Computed values

## an O vacancy near the interface of amorphous Al2O3 on amorphous SiO2, 5.2 Å into the amorphous Al2O3 from interface 1
TASK results
remark: one site in one model; a metastable level in HSE06; a nearby site is lower; a lower state of another sort isn't counted; includes a wider rearrangement of the stack; a lower structure may be missing; the same calculation in HSE06 missed its lab check
ε(+2/+1) − E_VBM, a-Al2O3: 4.25 eV